DFT results

- CaGd2O4 (calcium gadolinium oxide) (Fd-3m): r2SCAN magnetic moment per atom 0.00 μB per atom
- intermetallic Ce2Ru2In (Cmmm): r2SCAN magnetic moment per atom 0.00 μB per atom
- RbScO2 (rubidium scandium oxide) (R-3m): r2SCAN magnetic moment per atom 0.00 μB per atom
- ordered CuGaTe1.5S0.5 (C2): r2SCAN magnetic moment per atom 0.00 μB per atom